Compound; Symmetry; Functional; Volume [Å³/atom]
Mn3Ni9Ga4; P4/mmm; PBE; 12.0